[BEEF-vdW on rev-vdW-DF2 geometries] clean Al(111), ordered monolayer of the carboxylic acid C12H24O3 (R-COOH → RCOO* + ½ H2, R = 11-hydroxyundecyl), 4.15 molecules per nm², 2 per cell (remark: not checked against measurements; a thicker slab binds a little more weakly): reaction energy per molecule (from the uncoated surface and the gas, negative if favourable) = -2.41 eV
[BEEF-vdW on rev-vdW-DF2 geometries] hydroxylated rutile SnO2(110), with 4.7 terminal OH and 4.7 bridging OH per nm², ordered monolayer of the silanetriol C10H7F17O3Si (O-H* + R-Si(OH)3 → O-Si(OH)2R* + H2O, R = 1H,1H,2H,2H-perfluorodecyl), 3.11 molecules per nm², 2 per cell (remark: not checked against measurements; sensitive to the slab's thickness; the silanes aren't cross-linked): reaction energy per molecule (from the uncoated surface and the gas, negative if favourable) = -1.07 eV